{"formula": "ScAl₃", "sg": "Pm3̄m, cubic", "case": "self-supporting film (orientation (111), thickness 1.89 nm), thickness: 8 atomic layers, adsorbate: H (ordered, top side only), coverage: 3.5 atoms/nm²", "xc": "r²SCAN", "relaxed interlayer spacing d_1,2 (layers numbered from the top) [Å]": 2.412, "relaxed interlayer spacing d_2,3 (layers numbered from the top) [Å]": 2.388, "relaxed interlayer spacing d_3,4 (layers numbered from the top) [Å]": 2.364}
{"formula": "hydroxylated α-cristobalite SiO₂(101) with 4.9 single silanols per nm²", "case": "reaction O-H* + InMe3 → O-InMe2* + CH4 (first ligand exchange), 1.63 nm² supercell", "xc": "r²SCAN+rVV10", "remark": "this method missed its lab check on barriers", "activation barrier from the adsorbed state [eV]": 0.55, "ETS − E(separated reactants) [eV]": -0.32, "activation energy of the reverse reaction starting from the adsorbed products [eV]": 1.78, "overall kinetic barrier for reaction and desorption (largest cumulative climb between any state and a later one) [eV]": 0.55}
{"formula": "CH₃CH₂OH* + Br* → CH₃CH₂O* + HBr* on Mo(110)", "xc": "r²SCAN+rVV10//rev-vdW-DF2", "remark": "the same calculation in rev-vdW-DF2 missed its lab check", "activation energy relative to the separately adsorbed reactants [eV]": 1.42}
{"formula": "ZnGaInO₄", "sg": "P2/m, monoclinic", "case": "pair made of tin replacing gallium and the zinc vacancy, Ga and Zn ordered in rows, charge -1, atom: O with 2 Ga at 1.83 to 1.84 Å and 1 Zn at 2.12 Å, 2.1 Å from the defect", "xc": "HSE06 ΔSCF on r²SCAN geometries", "remark": "such values missed their lab check", "O 1s XPS chemical shift vs. the equivalent site in the defect-free crystal [eV]": -1.16, "O 1s XPS chemical shift vs. the mean of all oxygen sites in the defect-free crystal [eV]": -0.89}
{"formula": "amorphous In-Ga-Zn oxide (In:Ga:Zn = 5:1:6)", "case": "O atom (bonded to 1 In and 3 Zn; 3.46 Å from the defect) at an O vacancy holding two H (charge 0; as two H on metals; the missing O was bonded to 2 In and 1 Ga; nearest metals Ga at 1.8 Å, In at 2.1 Å, Zn at 3.0 Å, In at 3.2 Å and Zn at 3.4 Å)", "xc": "r²SCAN", "remark": "such values missed their lab check; a learned potential made the glass; includes a lasting rearrangement of the glass", "C_Q(¹⁷O) [MHz]": 1.88, "asymmetry parameter η of the electric field gradient tensor": 0.89}
{"formula": "Li + Sr system (two neutral atoms in free space)", "case": "pair energy minus the sum of the isolated-atom energies, lowest state found", "xc": "scalar-relativistic MP2", "remark": "not checked against measurements", "E_int at R = 0.35 Å [eV]": 734.7, "E_int at R = 0.4 Å [eV]": 538.6, "E_int at R = 0.45 Å [eV]": 398.7, "E_int at R = 0.5 Å [eV]": 299.2, "E_int at R = 0.6 Å [eV]": 177.8, "E_int at R = 0.7 Å [eV]": 113.5}
{"formula": "In-Ga-Zn oxide (amorphous, 5:1:3 metal atomic ratio)", "case": "O atom (bonded to 2 In and 2 Zn; 2.77 Å from the defect) at interstitial H (charge -1; as H on metal; nearest metals In at 1.8 Å, In at 2.3 Å, In at 2.4 Å, Zn at 2.7 Å and In at 3.4 Å)", "xc": "LAK on r²SCAN geometries", "remark": "such values missed their lab check; a learned potential made the glass; usually not the lowest form at this charge; includes a lasting rearrangement of the glass", "C_Q(¹⁷O) [MHz]": 3.35}
{"formula": "α-YAl₃", "case": "monocrystalline with (112̄0) top facet, current flow along [0001], zero surface specularity", "xc": "r²SCAN + a Boltzmann size-effect model", "remark": "not checked against measurements; its bulk resistivity comes from a calculation that missed its lab check", "resistivity at 295 K for a film thickness of 5 nm [micro-ohm cm]": 14.6, "resistivity at 295 K for a film thickness of 10 nm [micro-ohm cm]": 12.2, "resistivity at 295 K for a film thickness of 20 nm [micro-ohm cm]": 10.8}
{"formula": "O vacancy decorated with 2 Cl near the interface of amorphous SiO₂ on amorphous InGaZnO₄ (model no. 2)", "case": "distance from interface 1 into the amorphous InGaZnO₄: 1.2 Å", "xc": "HSE", "remark": "one site in one model", "integrated spin density in charge state 0 [μ_B]": 0.00}
{"formula": "In-Ga-Zn oxide (amorphous, 1:3:2 metal atomic ratio)", "case": "O atom (bonded to 1 In and 2 Zn at 1.90 to 2.06 Å), sample 7, generated by quenching, no defect introduced", "xc": "r²SCAN with semicore states", "remark": "such values missed their lab check; a learned potential made the glass", "C_Q(¹⁷O) [MHz]": 4.78}
{"formula": "Σ7 (111) twist grain boundary in fluorite CoSi2", "xc": "LAK + Landauer transport", "remark": "the same calculation in r2SCAN missed its lab check on pure metals' clean boundaries", "specific resistance (resistance × area) [fΩ m²]": 2.10, "mean electron reflectivity [%]": 63.2, "Landauer–Büttiker conductance per unit area [×10¹⁵ S/m²]": 0.3010}
{"formula": "missing O atom with 2 H atoms added, near the boundary of amorphous HfO₂ on amorphous SiO₂", "case": "distance from interface 1 into the amorphous HfO₂: 0.3 Å", "xc": "HISS", "remark": "one site in one model; a metastable level in HSE06; the same calculation in HSE06 missed its lab check", "E(+2/+1) − EV, with EV of amorphous HfO₂ [eV]": 5.13, "E(+1/0) − EV, with EV of amorphous HfO₂ [eV]": 1.70, "E(-1/-2) − EV, with EV of amorphous HfO₂ [eV]": 4.74}
{"formula": "CH₄ on amorphous Al₂O₃ with 7.2 OH/nm²", "case": "intact molecule, surface coverage 0.90 nm^-2", "xc": "r²SCAN+rVV10", "remark": "one small patch, and a learned potential made the glass; the surface is metastable, as it has a lower form", "shortest adsorbate-surface C(ads)···H(surf) contact (non-bonded) [Å]": 2.67, "maximum adsorption-induced C–H bond length change [Å]": 0.003}
{"formula": "bare Cu(111) slab", "case": "reaction Hf(NMe2)4 → Hf(NMe2)3* + NMe2* (Hf(NMe2)4 = tetrakis(dimethylamido)hafnium) at a full inhibitor layer of ethanol (bound by EtOH → C2H5O* + ½ H2; 4.7 per nm²), less one molecule per cell,, supercell area 1.48 nm², p_gas = 10 Pa", "xc": "transition-state theory on rev-vdW-DF2//r²SCAN+rVV10", "remark": "not checked against measurements; a product has no bond to the surface, and might desorb; an unconfirmed saddle; includes a rearrangement of the surface; the inhibitors move aside, over an unknown barrier; the product can fall back, so it assumes a further step that takes 1 s; with estimated vibrations", "log10 of the net rate per site in s⁻¹ at 150 °C, for this reaction in the absence of competing ones": -10.8, "log10 of the net rate per site in s⁻¹ at 250 °C, for this reaction in the absence of competing ones": -10.2, "log10 of the net rate per site in s⁻¹ at 350 °C, for this reaction in the absence of competing ones": -11.4}
{"formula": "clean Si(001)-(2×1) surface", "case": "reaction GeH4(g) → GeH3* + H* (dissociative adsorption; GeH3 goes to the C atom and H to the Si atom) at the two atoms of one dimer (bare Si and bare C), 2.36 nm² supercell", "xc": "r²SCAN+rVV10", "remark": "not checked against measurements", "ΔE_ads before reaction (negative if bound) [eV]": -0.44, "E_rxn (product vs. separated reactants) [eV]": -2.04, "reaction energy relative to the separated reactants, product at the best site found [eV]": -2.51}
{"formula": "the 180° domain wall on (010) in polar orthorhombic (Pca21) HfO2", "case": "with the tetragonal pattern kept and the polar layers shifted by half a cell, at +1% biaxial strain across the polar axis", "xc": "HSE06 on r²SCAN+rVV10 geometries", "remark": "not checked against measurements", "domain-wall energy [mJ/m²]": 310.5}